In experiments on HfN (Fm-3m), the work function is 3.7 eV. With DFT (PBEsol), we obtain for hafnium nitride (10-10) [P63/mmc] (film thickness 5.4 Å) (remark: doubtful) a work function Φ of 3.87 eV.